DFT (r2SCAN) run on CaLa2Sb2 [P4/mbm] finished: computed band gap = 0.0 eV
DFT (r2SCAN) run on Heusler Ru2TiSn finished: formation enthalpy = -0.6 eV/atom
DFT (r2SCAN) run on hexagonal La3CSb [P63/mmc, no. 194] finished: surface energy of the easiest face's energetically favored termination at the upper limit of the C chemical potential = 0.54 J/m^2, work function Φ for the most stable facet and termination at the C-rich limit = 2.98 eV
r2SCAN+rVV10 run on Ba2Cd [I4/mmm], (001) surface finished: surface energy = 0.3 J/m^2
DFT (r2SCAN) run on orthorhombic intermetallic SrNi2Cd [Pmma, no. 51] finished: compression modulus = 57 GPa
DFT (r2SCAN) run on tetragonal Ti5GeSb2 [I4/mcm, no. 140] finished: shear modulus μ = 71 GPa, Young's modulus (Y) = 180 GPa
DFT (r2SCAN) run on rhombohedral scandium tantalum nitride ScTaN2 [R-3m, no. 166] finished: volumetric mass density = 9.75 g/cm³, energy relative to the most stable decomposition products = 149 meV/atom, cohesion energy = 7.09 eV/atom, density of states at the Fermi energy = 0.31 per eV per atom
DFT (r2SCAN) run on cubic aluminum titanium nitride Al3TiN4 [Pm-3m, no. 221] (remark: the magnetic order is undecided) finished: net spin moment = 0.0 Bohr magnetons per atom
r2SCAN+rVV10 run on rhombohedral barium yttrium oxide Ba6YO7 [R-3, no. 148] finished: formation enthalpy = -2.9 eV/atom
DFT (r2SCAN) run on Hf2RuAl3 [P63/mmc], (11-20) surface finished: surface energy = 2.0 J/m^2
r2SCAN+rVV10 run on trigonal thallium indium sulfide TlInS [P31m, no. 157] finished: net spin moment = 0.0 Bohr magnetons per atom
DD-r2SCANH with spin-orbit coupling run on MgZn2S3 [Cmc21] finished: computed band gap = 4.6 eV
r2SCAN+rVV10 run on Na2MgBr4 [I4/mmm] finished: volumetric mass density = 3.20 g/cm³, energy relative to the most stable decomposition products = 148 meV/atom, cohesion energy = 3.04 eV/atom
DFT (r2SCAN) run on orthorhombic potassium platinum germanide KPtGe2 [Cmcm, no. 63] finished: shear modulus μ = 17 GPa, Young's modulus (Y) = 46 GPa
DFT (r2SCAN) run on orthorhombic tungsten iron boride WFe2B4 [Immm, no. 71] finished: formation enthalpy = -0.3 eV/atom
DFT (r2SCAN) run on hexagonal zirconium gallium carbide Zr5Ga3C [P63/mcm, no. 193], (10-11)-oriented surface finished: surface energy = 2.0 J/m^2